Calculated properties

We ran DFT-PBEsol on KMg₃CdP₃ (No. 25) (remark: doubtful) and found that its hole mass (harmonic mean over directions) is 0.571 m_e.
We ran DFT-PBEsol on BaCuBiTe₃ (No. 11) (remark: doubtful) and found that its hole mass (harmonic mean over directions) is 0.836 m_e.